formula & case & theory & remark & result \\
\hline
bare Cu(111) & ordered monolayer of the phosphonic acid C4H11O3P (R-PO(OH)2 → RPO3H* + ½ H2, R = butyl), 4.55 molecules per nm², 1 per cell & r2SCAN+rVV10 on rev-vdW-DF2 geometries & this kind of calculation missed its lab check; such changes were mostly too negative & work function shift ΔΦ on coating -1.21 eV \\
bare monoclinic HfO2(001) & ordered monolayer of the carboxylic acid C13H26O2 (R-COOH → RCOO* + H*, R = dodecyl, H* on a surface anion), 3.79 molecules per nm², 1 per cell & rev-vdW-DF2 & this kind of calculation missed its lab check; such changes were mostly too negative; includes a rearrangement of the surface & work function shift relative to the uncoated surface, from the vacuum potential step in the absence of band bending -1.82 eV \\
bare Mo(110) & ordered monolayer of the phosphonic acid C4H11O3P (R-PO(OH)2 → RPO3H* + ½ H2, R = butyl), 4.09 molecules per nm², 2 per cell & BEEF-vdW on rev-vdW-DF2 geometries & this kind of calculation missed its lab check; such changes were mostly too negative & work function shift ΔΦ on coating -2.44 eV \\
unmodified tungsten (110) & ordered monolayer of the amine C4H11N (R-NH2 → RNH2*, R = butyl), packing density 4.04 molecules/nm², 2 per supercell & r2SCAN+rVV10 on rev-vdW-DF2 geometries & this kind of calculation missed its lab check; such changes were mostly too negative & work function shift ΔΦ on coating -2.87 eV \\